DFT results

With r²SCAN, we obtain for Cd2InKS4 (space group I-42m) (remark: doubtful: it relaxed to a cell whose proportions differ from the given one's by over 8%) an elastic constant C13 of 38.31 GPa, an elastic constant C33 of 26.25 GPa, an elastic constant C44 of 15.85 GPa, a Poisson's ratio (Hill average) of 0.375, a longitudinal speed of sound in a polycrystal of 3.388 km/s and a transverse speed of sound in a polycrystal of 1.515 km/s. Calculations on Co4NiPt (space group P-6m2) with r²SCAN yield an elastic constant C13 of 128.5 GPa, an elastic constant C33 of 397.4 GPa, an elastic constant C44 of 89.79 GPa, a largest spin moment on one atom of 2.003 μB, a Poisson's ratio (Hill average) of 0.289 and a longitudinal speed of sound in a polycrystal of 5.699 km/s. Calculations on C2LiO6Ru (space group R-3) with GGA-PBEsol yield an elastic constant C13 of 41.09 GPa, an elastic constant C33 of 99.66 GPa, an elastic constant C44 of 31.66 GPa, a largest spin moment on one atom of 0.669 μB, a Poisson's ratio (Hill average) of 0.265 and a longitudinal speed of sound in a polycrystal of 5.907 km/s. Calculations on LiNaS4V2 (space group P-3m1) with rVV10 yield an elastic constant C13 of 33.40 GPa, an elastic constant C33 of 143.1 GPa, an elastic constant C44 of 44.76 GPa, a Poisson's ratio (Hill average) of 0.221, a longitudinal speed of sound in a polycrystal of 6.584 km/s and a transverse speed of sound in a polycrystal of 3.938 km/s. With rVV10, we obtain for BiCuFe (space group P4/nmm) an elastic constant C13 of 50.32 GPa, an elastic constant C33 of 75.76 GPa, an elastic constant C44 of 33.77 GPa, a largest spin moment on one atom of 2.579 μB, an orbital moment of the most magnetic element of 0.131 μB and a Poisson's ratio (Hill average) of 0.308. Calculations on GeS2Sr (space group P4/mmm) with GGA-PBEsol yield an elastic constant C13 of 18.49 GPa, an elastic constant C33 of 150.9 GPa, an elastic constant C44 of 18.97 GPa, a Poisson's ratio (Hill average) of 0.265, a longitudinal speed of sound in a polycrystal of 5.180 km/s and a transverse speed of sound in a polycrystal of 2.930 km/s. With optPBE-vdW, we obtain for La2MgTe4 (space group R-3m) an elastic constant C13 of 12.28 GPa, an elastic constant C33 of 31.21 GPa, an elastic constant C44 of 7.33 GPa and a Poisson's ratio (Hill average) of 0.292. With BEEF-vdW, we obtain for LaNiPt2 (space group P4/mmm) an elastic constant C13 of 97.27 GPa, an elastic constant C33 of 184.7 GPa, an elastic constant C44 of 49.23 GPa, a Poisson's ratio (Hill average) of 0.329, a longitudinal speed of sound in a polycrystal of 3.668 km/s and a transverse speed of sound in a polycrystal of 1.851 km/s. With r²SCAN, we obtain for FePtAl2 (space group P4/mmm) an elastic constant C13 of 142.2 GPa, an elastic constant C33 of 352.9 GPa, an elastic constant C44 of 124.3 GPa, a Poisson's ratio (Hill average) of 0.288, a longitudinal speed of sound in a polycrystal of 5.840 km/s and a transverse speed of sound in a polycrystal of 3.184 km/s. Calculations on GeMgN2 (space group R-3m) with GGA-PBEsol yield an elastic constant C13 of 53.67 GPa, an elastic constant C33 of 433.2 GPa, an elastic constant C44 of 131.2 GPa, a Poisson's ratio (Hill average) of 0.193, a longitudinal speed of sound in a polycrystal of 8.556 km/s and a transverse speed of sound in a polycrystal of 5.280 km/s. With GGA-PBEsol, we obtain for Cr4HfIn3 (space group P4/mmm) an elastic constant C13 of 87.95 GPa, an elastic constant C33 of 153.3 GPa, an elastic constant C44 of 87.95 GPa, a largest spin moment on one atom of 2.894 μB, a Poisson's ratio (Hill average) of 0.289 and a longitudinal speed of sound in a polycrystal of 4.490 km/s. With HSE, we obtain for AsISr2 (space group R-3m) an elastic constant C13 of 15.59 GPa, an elastic constant C33 of 41.94 GPa, an elastic constant C44 of 15.23 GPa, a Poisson's ratio (Hill average) of 0.243, a longitudinal speed of sound in a polycrystal of 3.429 km/s and a transverse speed of sound in a polycrystal of 1.999 km/s. With r²SCAN, we obtain for BiCa4ClS2 (space group I4/mmm) an elastic constant C13 of 17.98 GPa, an elastic constant C33 of 92.62 GPa, an elastic constant C44 of 24.31 GPa, a Poisson's ratio (Hill average) of 0.227, a longitudinal speed of sound in a polycrystal of 4.852 km/s and a transverse speed of sound in a polycrystal of 2.885 km/s. With GGA-PBEsol, we obtain for MgN2Sn (space group R-3m) an elastic constant C13 of 55.85 GPa, an elastic constant C33 of 340.4 GPa, an elastic constant C44 of 100.9 GPa, a Poisson's ratio (Hill average) of 0.206, a longitudinal speed of sound in a polycrystal of 7.248 km/s and a transverse speed of sound in a polycrystal of 4.412 km/s. Calculations on CN3VZr3 (space group P4/mmm) with GGA-PBEsol (remark: not the ground state) yield an elastic constant C13 of 106.5 GPa, an elastic constant C33 of 615.9 GPa, an elastic constant C44 of 148.2 GPa, a largest spin moment on one atom of 0.934 μB, a Poisson's ratio (Hill average) of 0.228 and a longitudinal speed of sound in a polycrystal of 8.376 km/s. Calculations on Pt2SSe5V (space group P3m1) with rVV10 yield an elastic constant C13 of 32.40 GPa, an elastic constant C33 of 47.77 GPa, an elastic constant C44 of 21.73 GPa, a largest spin moment on one atom of 1.466 μB and a Poisson's ratio (Hill average) of 0.302. With GGA-PBEsol, we obtain for InO3Sc (space group R3m) an elastic constant C13 of 88.57 GPa, an elastic constant C33 of 257.5 GPa, an elastic constant C44 of 56.79 GPa, a Poisson's ratio (Hill average) of 0.343, a longitudinal speed of sound in a polycrystal of 6.699 km/s and a transverse speed of sound in a polycrystal of 3.276 km/s. Calculations on CoMn7 (space group R-3m) with r²SCAN yield an elastic constant C13 of 22.28 GPa, an elastic constant C33 of 219.8 GPa, an elastic constant C44 of 37.83 GPa, a largest spin moment on one atom of 3.905 μB, a Poisson's ratio (Hill average) of 0.268 and a longitudinal speed of sound in a polycrystal of 4.927 km/s. Calculations on VRh2 (space group I4/mmm) (on the lattice of CrRh2) with HSE yield an elastic constant C13 of 243.9 GPa, an elastic constant C33 of 487.4 GPa, an elastic constant C44 of 151.8 GPa, a Poisson's ratio (Hill average) of 0.344, a longitudinal speed of sound in a polycrystal of 6.558 km/s and a transverse speed of sound in a polycrystal of 3.201 km/s. Calculations on TlHF2 (space group R-3m) with GGA-PBEsol yield an elastic constant C13 of 23.19 GPa, an elastic constant C33 of 38.18 GPa, an elastic constant C44 of 2.20 GPa, a Poisson's ratio (Hill average) of 0.436 and a longitudinal speed of sound in a polycrystal of 2.345 km/s. Calculations on D022 ZrAl3 (space group I4/mmm) with r²SCAN yield an elastic constant C13 of 47.78 GPa, an elastic constant C33 of 215.4 GPa, an elastic constant C44 of 98.10 GPa, a Poisson's ratio (Hill average) of 0.176, a longitudinal speed of sound in a polycrystal of 7.507 km/s and a transverse speed of sound in a polycrystal of 4.708 km/s. Calculations on NbRh2 (space group I4/mmm) with GGA-PBEsol yield an elastic constant C13 of 192.7 GPa, an elastic constant C33 of 398.2 GPa, an elastic constant C44 of 133.9 GPa, a Poisson's ratio (Hill average) of 0.335, a longitudinal speed of sound in a polycrystal of 5.764 km/s and a transverse speed of sound in a polycrystal of 2.872 km/s. Calculations on HfLaP2 (space group R-3m) with GGA-PBEsol yield an elastic constant C13 of 86.48 GPa, an elastic constant C33 of 182.8 GPa, an elastic constant C44 of 96.16 GPa, a Poisson's ratio (Hill average) of 0.256, a longitudinal speed of sound in a polycrystal of 5.196 km/s and a transverse speed of sound in a polycrystal of 2.974 km/s. Calculations on Mg2ScSbO6 (space group R3) with BEEF-vdW yield an elastic constant C13 of 87.95 GPa, an elastic constant C33 of 253.6 GPa, an elastic constant C44 of 90.32 GPa, a Poisson's ratio (Hill average) of 0.256, a longitudinal speed of sound in a polycrystal of 7.731 km/s and a transverse speed of sound in a polycrystal of 4.424 km/s.